Calculated properties

We ran r2SCAN+D3(BJ) on Tl3Al2GaSe4Te2 (space group Cm, No. 8) and found that its mixing energy relative to Tl3Ga3Se4Te2 and Tl3Al3Se4Te2 in the Cm structure is -19.26 meV atom⁻¹.